Formula & Symmetry & Case & Method & Remark & Result \\
\hline
theta-Al$_{2}$O$_{3}$ & - & V$_\text{Al}$–Hf$_\text{Al}$ pair, lowest-energy configuration for each charge state & HSE & the supercell may bias an open shell's anisotropy; not checked against measurements & ∂E^f/∂ε$_{biax}$, (001) plane, tensile ε > 0, q = -1, E$_{F}$ = VBM 4 meV/%; strain sensitivity of the charged-state formation energy at the VBM, q = -1, uniaxial tensile stress along [100], signed per unit tensile strain -86 meV/% \\
zinc-blende CdTe & F-43m & Ge on Cd's site, net spin 1 μB at charge +1 and 0 μB at charge 0 & r²SCAN & - & mass-weighted atomic displacement between the relaxed +1 and 0 charge states 3.58 amu^½ Å; maximum atomic displacement between charge states +1 and 0 0.12 Å \\
single Au adatom at a densely packed step edge of Ni(100) & - & - & transition-state theory on RPBE & the same calculation in r2SCAN+rVV10 missed its lab check on barriers & rate constant k(25 °C) per path for terrace hops 38000 s⁻¹; rate constant k(100 °C) per path for terrace hops 1.3e+06 s⁻¹; rate constant k(250 °C) per path for terrace hops 7.3e+07 s⁻¹; rate constant k(400 °C) per path for terrace hops 6.9e+08 s⁻¹ \\
4H-SiC & - & Ti$_\text{C}$, 4H, Ti on the C(h) site, off-center (interstitial–vacancy-like), q = +1, 1 unpaired electron, 1×10²⁰ cm⁻³, no free-carrier scattering & PBEsol (partly with r²SCAN force constants) + T-matrix and Boltzmann transport & the same calculation in r2SCAN missed its lab check on dopants that give free carriers; leaves out scattering by the defect's spin or reorientation; from a small supercell, whose images affect the defect strongly & mean rate of pure mass-difference scattering of phonons by defects at 2 THz 0.15 ns⁻¹; mean rate of pure mass-difference scattering of phonons by defects at 3 THz 0.85 ns⁻¹; mean rate of pure mass-difference scattering of phonons by defects at 4 THz 3.4 ns⁻¹; mean rate of pure mass-difference scattering of phonons by defects at 6 THz 40 ns⁻¹; mean rate of pure mass-difference scattering of phonons by defects at 8 THz 86 ns⁻¹; mean rate of pure mass-difference scattering of phonons by defects at 12 THz 40 ns⁻¹ \\
monoclinic ZrO$_{2}$ & - & Si$_\text{Zr}$–Cl$_\text{O}$ pair, charge 0, spin 1/2, on the O site with 3 Zr at a mean 2.09 Å, about C1 symmetry, nucleus: Zr with 7 O at 2.07 to 2.27 Å, 3.18 Å from the atom with the most spin & HSE & this charge is never the stable one & integrated spin magnetization in the atom's Voronoi volume 0.180 electrons; s-orbital spin population in the atom's PAW sphere 0.013 electrons; p-orbital spin population in the atom's PAW sphere 0.001 electrons; d contribution to the site's PAW-sphere spin magnetisation 0.125 electrons; f-projected spin magnetization within the atom's PAW sphere 0.001 electrons \\
reaction CuI* → Cu* + I* on Al/Cu-terminated η2-CuAl(001) (axes b < c < a) & - & - & r²SCAN+rVV10//rev-vdW-DF2 & this method puts whole depositions too far uphill & reaction energy E$_{rxn}$, non-interacting separate adsorbates 0.51 eV \\
single adatom of W on Mo(110) with one quarter of its top-layer sites taken by Mn & - & - & GGA-PBEsol & the same calculation in r2SCAN+rVV10 missed its lab check on metal adatoms; the added element's arrangement is assumed & E$_{ad}$, free-atom reference (negative for exothermic adsorption) -7.699 eV \\
low-cristobalite SiO$_{2}$(101) with surface Si–CH$_{3}$ species at an areal density of 4.9 nm⁻² & - & O atom (in O4Ru; bonded to Ru, and to C of the surface) of reacted RuO4 (turned into CH3O4Ru (with CH3 from the slab, on Si)), areal coverage of 0.61 per square nanometer & r²SCAN+rVV10 & other products may be lower & d(O–Ru) 1.87 Å; distance from adsorbate O to the bonded surface C atom 1.42 Å; z − z(top heavy atom of the adsorbate-free surface) 1.8 Å \\
HfZrO$_{4}$ & Pc, #7 & Ta$_\text{Hf}$–F$_\text{O}$ pair, polar orthorhombic phase, Hf and Zr in alternate (001) planes, charge -1, spin 1/2, on the O site with 2 Hf and 2 Zr at a mean 2.19 Å, about C1 symmetry, nucleus: O with 1 Hf at 2.09 Å, 1 Ta at 2.09 Å and 1 Zr at 2.13 Å, 2.09 Å from the atom with the most spin & r²SCAN on HSE06 geometries & this charge is never the stable one & C$_{Q}$(¹⁷O) 2.39 MHz; integrated spin magnetization in the atom's Voronoi volume 0.066 electrons \\
uncovered amorphous HfO$_{2}$ surface & - & recoil ejection of O from the surface, O sitting 1.21 Å below the top atom, 3-fold coordinated to substrate Hf, one run after a 11.13 eV kick straight out along the normal, lateral cell area 1.19 nm², 0 K & r²SCAN molecular dynamics & a learned potential made the glass & local magnetic moment in the atomic spheres of the O at 4.74 fs 0.00 μ_B; local magnetic moment in the atomic spheres of the O at 10.08 fs 0.00 μ_B; local magnetic moment in the atomic spheres of the O at 15.48 fs 0.00 μ_B; local magnetic moment in the atomic spheres of the O at 23.62 fs 0.77 μ_B; local magnetic moment in the atomic spheres of the O at 34.92 fs 1.18 μ_B; local magnetic moment in the atomic spheres of the O at 45.81 fs 1.25 μ_B \\
In$_{2}$O$_{3}$ with an amorphous structure & - & O atom (bonded to 4 In; 3.16 Å from the defect) at interstitial H (charge -1; as H on metal; nearest metals In at 1.7 Å, In at 3.1 Å, In at 3.1 Å, In at 3.2 Å and In at 3.5 Å) & HSE06 on r²SCAN geometries & such values missed their lab check; a learned potential made the glass; usually not the lowest form at this charge; includes a lasting rearrangement of the glass & ¹⁷O C_Q -2.37 MHz \\
bare Ta(110) & - & ordered monolayer of the amine C12H27N (R-NH2 → RNH2*, R = dodecyl), 3.72 molecules per nm², 2 per cell & r²SCAN+rVV10 on rev-vdW-DF2 geometries & this kind of calculation missed its lab check; such changes were mostly too negative & work function shift ΔΦ on coating -2.73 eV \\
aqueous [Y(H2PO4)2(H2O)6]⁺ & - & square antiprismatic, singlet, ligand bound by 2 phosphoryl O, protonated at phosphoryl O ×4; ligand, in any protonation state: phosphate & ωB97M-V/SMD//B3LYP-D4 with 12 explicit outer waters & - & intrinsic atomic orbital charge summed over the explicit outer waters 0.49 e \\
low-density a-InGaZnO$_{4}$ (ρ = 4.75 g/cm³) & - & O atom (bonded to 1 In and 2 Ga; 3.70 Å from the defect) at an O vacancy (charge +2; the missing O was bonded to 2 In and 1 Ga; nearest metals Ga at 2.1 Å, In at 2.3 Å, In at 3.2 Å, In at 3.2 Å and Zn at 4.0 Å) & HSE06 on r²SCAN geometries & such values missed their lab check; a learned potential made the glass; includes a lasting rearrangement of the glass & ¹⁷O C_Q 3.22 MHz \\
subsurface interstitial O under the Al-terminated NiAl(100) surface & - & 1.5 O atoms/nm², most stable site up to 2.15 Å deep & RPBE on rescaled rev-vdW-DF2 geometries & the same calculation in rev-vdW-DF2 missed its lab check on pure metals & E − E(O on surface) 2.83 eV \\
amorphous HfO2 on amorphous Al2O3 & - & O atom (bonded to 3 Al at 1.76 to 1.79 Å; 4.6 Å from the defect's centre; 3.4 Å into the amorphous Al2O3 from the interface) at an O vacancy (charge 0; 5.1 Å into the amorphous Al2O3 from the interface) in a stack & HSE & one small model of the interface & q_O (IAO, ground state) -0.91 e \\
H/Si(111) surface, H-covered everywhere but the reaction site & - & reaction Si3H8(g) → Si2H5* + SiH3* (dissociative adsorption) at two neighbouring top atoms (bare Si and bare Si), slab model with a 1.15 nm² lateral cell & transition-state theory on rev-vdW-DF2//r²SCAN+rVV10 & r2SCAN+rVV10 missed its lab check on barriers; a lower path may exist & log10 r (r in s⁻¹ per free site), from the gas phase at 1 Torr and 400 °C 1.1; log10 r (r in s⁻¹ per free site), from the gas phase at 1 Torr and 600 °C 1.2; log10 r (r in s⁻¹ per free site), from the gas phase at 1 Torr and 800 °C 1.3; log10 r (r in s⁻¹ per free site), from the gas phase at 1 Torr and 1000 °C 1.4; lg(k/s⁻¹), adsorbed state → TS, at 400 °C 8.3; lg(k/s⁻¹), adsorbed state → TS, at 600 °C 9.3 \\
O vacancy capturing one H in amorphous In-Sn-O (In:Sn = 5:1) & - & mean across sites & r²SCAN + transition-state theory & a learned potential made the glass; not checked against measurements; in r2SCAN it would probably ionise first at some sites & base-10 logarithm of the transition-state-theory rate (per second) for metal-bound H to hydroxyl conversion over the lowest barrier, q = +1, 100 °C -1.2; base-10 logarithm of the transition-state-theory rate (per second) for metal-bound H to hydroxyl conversion over the lowest barrier, q = +1, 250 °C 2.9; base-10 logarithm of the transition-state-theory rate (per second) for metal-bound H to hydroxyl conversion over the lowest barrier, q = +1, 400 °C 5.3 \\
Si-Ge bond oxidation in an aqueous medium with H$_{2}$O$_{2}$ as the oxidizing agent (SiGe represented by a SiH$_{2}$(GeH$_{3}$)-GeH$_{3}$ cluster) & - & 2 additional explicit water molecules, 1 M etchant, stepwise oxidation & ωB97M-V/SMD//B3LYP-D4 & this method missed its lab check & ΔG$_{RC}$ relative to isolated reactants (T = 25 °C) 26.1 kJ/mol; Gibbs activation energy ΔG‡ of TS1 measured from the separate reactants (2 H transfers with formation of the Si-O bond, 25 °C) 117.5 kJ/mol; free energy of the adduct intermediate relative to the isolated reactants at 25 °C 117.4 kJ/mol; ΔG(TS2) vs. separated reactants (Ge–O forming, Si–Ge and O–O breaking, H transfer, 25 °C) 129.9 kJ/mol; relative Gibbs energy of the post-reaction complex (25 °C, separated reactants as zero) -400.9 kJ/mol \\
NbSi$_{2}$ & P6$_{2}$22, #180 & O trapped at a vacancy of Nb, O neighboring 3 Si, incl. Nb vacancy formation, μ_O from H$_{2}$O with H$_{2}$ as product, μ_Nb from pure Nb & RPBE on rescaled r²SCAN geometries & not checked against measurements & solution energy without ZPE correction 4.52 eV; E$_{sol}$ incl. r2SCAN ZPE 4.30 eV \\
the reaction Ni(CH2CHCH2)(Cp)* → Ni(CH2CCH2)(Cp)* + H* on Ni-terminated δ-Ni2Si(100) (axes b < a < c) & - & - & rev-vdW-DF2 & this method missed its lab check; an adsorbate's ring lies on the surface, and has nearly left its metal; the barrier may be too low, as DFT didn't follow the whole path; DFT didn't follow the whole path & activation barrier relative to the adsorbed reactant 1.51 eV \\
HfSiO$_{4}$ & I4$_{1}$/amd, #141 & Ge$_\text{Hf}$, spin-polarized, total moment 0 μB at charge state 0 and 1 μB at charge state -1 & HISS & one charge is never the lowest (negative U); such values missed their lab check & reorganization energy in charge state 0, from the optimized geometry of charge state -1 1.69 eV; Huang–Rhys factor S for relaxation in charge state 0 from the geometry of charge state -1 44; effective phonon frequency ħΩ for charge state 0 in the 0/-1 configuration coordinate diagram 34 meV; reorganization energy in charge state -1, from the optimized geometry of charge state 0 2.01 eV; Huang–Rhys factor S for relaxation in charge state -1 from the geometry of charge state 0 56; effective phonon frequency ħΩ for charge state -1 in the 0/-1 configuration coordinate diagram 33 meV \\
Ga DB (N_3 back-bonds) with added Br, SiO$_{2}$ on polar GaN, near-interface & - & distance from interface 1 0.7 Å, within GaN, (0001) Ga-face in contact with SiO$_{2}$ & HISS & one site in one model; the site was built around H, so may be tight; a lower structure may be missing; the passivant also bonds to other atoms; a nearby site is lower; a lower state of another sort isn't counted; not checked against measurements & binding energy with respect to atomic Br (positive = exothermic binding), q = +1 → +1 0.40 eV \\
reaction SiH$_{2}$I$_{2}$* → SiH$_{2}$I* + I* on Ru/Si-terminated CsCl-type RuSi(110) precovered with 12.3 F per nm² & - & slab area 0.97 × 10⁻¹⁴ cm² per cell & r²SCAN+rVV10//rev-vdW-DF2 & the same calculation in rev-vdW-DF2 missed its lab check on clean surfaces' barriers; the surface itself rearranges; the layer rearranges into a lower form than its reference; an adsorbed state may be short-lived; it may split as it lands; the layer has a lower arrangement that the search missed; counts from the reactant's rearranged layer; the top may be too high, as its layer is in a higher form than the reactant's; may include a further rebuilding of the surface; only an estimate, as no saddle converged; further bonds break past the saddle & activation barrier relative to the adsorbed reactant 1.47 eV \\
amorphous indium-zinc oxide (1:1 In:Zn) & - & Zn atom (bonded to 3 O and 1 H; to 4 O without the defect; 1.66 Å from the defect) at an O vacancy with one H 2.2 Å away (charge -1; as H on metal; the missing O was bonded to 2 In and 1 Zn; the metals nearest to the vacant site are Zn at 1.7 Å, In at 1.7 Å, In at 1.9 Å, Zn at 3.1 Å and Zn at 3.5 Å) & LAK on r²SCAN geometries & such values missed their lab check; a learned potential made the glass; it may ionize in a larger cell; metals trap two of the electrons, and in HSE06 such forms are almost never as stable as charge +1 & zinc-67 quadrupolar coupling C_Q 29.4 MHz \\
otherwise clean InN(11-20) & - & reaction H2O(g) + CH3* → OH* + CH4(g) (exchange with a surface group; the molecule's H atom bonds to the surface group's C atom, and the rest of the molecule stays on the surface) at a surface In atom, a neighbouring N bears H, 1.40 nm² cell & HSE06-D3(BJ)//r²SCAN+rVV10 & not checked against measurements & E$_{ads}$ of the unreacted molecule (negative = bound) -1.33 eV; reaction energy ΔE, separated reactants → separated products -0.03 eV \\
reaction Rh(EtCp)(chd)* → Rh(cyclo[CH2CHCHCHCHCH])(EtCp)* + H* on Rh(111) precovered with 7.6 O per nm² & - & 1.57 nm² cell, chd: 1,3-cyclohexadiene & rev-vdW-DF2 & this method missed its lab check on clean surfaces' barriers; the layer has a lower arrangement that the search missed; counts from the reactant's rearranged layer; the top may be too high, as its layer is in a higher form than the reactant's; the search may have missed a lower arrangement of the layer; any barrier to entering the layer is left out & E$_{TS}$ relative to the gas-phase reactant -0.95 eV \\
elementary step Ru(acac)3* + O* → Ru(acac)2* + CH$_{3}$C(O)$_{2}$CHC(CH$_{3}$)O* (acac = acetylacetonate) on Ru(10$\bar{1}$1) & - & acac: acetylacetonate & harmonic transition-state theory on r²SCAN+rVV10//rev-vdW-DF2 & the same calculation in rev-vdW-DF2 missed its lab check on barriers; close to its periodic image, so may depend on the cell's size; the saddle is only one stage's, and another may be higher; the barrier may be far too high, as the path may not begin at the reactant's lowest pose; DFT didn't follow the whole path & common logarithm of the rate constant of the forward reaction in s⁻¹ per site, at 200 °C and unit coverages -9.9; common logarithm of the rate constant of the forward reaction in s⁻¹ per site, at 300 °C and unit coverages -5.8; common logarithm of the rate constant of the forward reaction in s⁻¹ per site, at 400 °C and unit coverages -2.9 \\
gas-phase reaction HfH(OMe)3 → Hf(OMe)3 + H & - & - & PBE0-D3(BJ) & not checked against measurements & molar reaction entropy Δ_rS_m at 298 K and 1 bar 128 J/(mol K) \\
aqueous-phase Si-H cleavage reaction between HF and the Si(SiH$_{3}$)$_{3}$-H cluster representing silicon & - & extra explicit waters: 6, etchant: 1 M, mechanism: associative & ωB97M-V/SMD//B3LYP-D4 & this method missed its lab check; in ωB97M-V/SMD it lies below a neighboring minimum, so is no barrier from that side & Gibbs activation energy ΔG‡ of TS1 measured from the separate reactants (2 H transfers with formation of the Si-F bond, 25 °C) 71.9 kJ/mol \\
amorphous In-Ga oxide (In:Ga = 1:1) & - & O atom (neighbours Ga at 1.91 Å (which has 4 O), Ga at 1.97 Å (5 O), In at 2.11 Å (5 O)), defect-free, quenched sample 7, 1 eV broadening, energy scale calibrated to ZnO's measured peak & r²SCAN with half a core hole & not checked against measurements; a learned potential made the glass & O K-edge absorption cross section at the 1st of 4 peaks 1.09 Mb; σ$_{peak}$ (O K-edge, 2nd of 4 peaks) 0.78 Mb; O K-edge XANES peak cross-section (peak 3 of 4) 1.04 Mb; O K-edge XAS intensity at the top of peak 4 of 4 (as a cross section) 0.51 Mb \\
pristine GaSb(110) & - & etch step *GaF + HF(g) → *GaF-F + H (on 1 Sb), where F is shared with Ga (HF splitting its H-F bond; once the site has reacted with 1 HF), simulation box with 1.58 nm² in-plane area & transition-state theory on rev-vdW-DF2//r²SCAN+rVV10 & not checked against measurements & log₁₀ of the barrier-crossing rate (s⁻¹ per free site) from the gas phase at 250 °C and 1 Torr 3.5; log₁₀ of the barrier-crossing rate (s⁻¹ per free site) from the gas phase at 600 °C and 1 Torr 3.2; log₁₀[k(25 °C)/s⁻¹] for reaction from the adsorbed complex 2.5; log₁₀[k(250 °C)/s⁻¹] for reaction from the adsorbed complex 6.9; log₁₀[k(600 °C)/s⁻¹] for reaction from the adsorbed complex 9.4 \\